## rhombohedral CaSn2(OH)6 (R-3)
r2SCAN results
density: 3.14 g/cm³
energy above competing phases: 79 meV/atom
cohesive energy: 4.05 eV/atom

## tetragonal Nb2VPb5Te2 (P4/mmm)
r²SCAN+rVV10 results
density: 9.78 g/cm³
cohesive energy: 4.04 eV/atom
states at Fermi level: 0.611 per eV per atom